DFT results

Calculations on the etch step (*GeCl)(*Si)2SiCl + HCl(g) → (*GeCl)(*Si)SiCl2 + *SiH (HCl breaking the Si-Si back bond) on Cl-terminated Si0.5Ge0.5(100)-(2×1) with one Cl per dimer atom (initial coordination shell of Si: Cl at 2.05 Å, two Si at 2.34 and 2.36 Å, Ge at 2.47 Å, rupture of the 2.36 Å bond, supercell area 1.22 nm²) with r2SCAN+rVV10 (remark: one random arrangement of the alloy) yield a new Si-Cl bond length in the product of 2.05 Å and a new Si-H bond length in the product of 1.49 Å.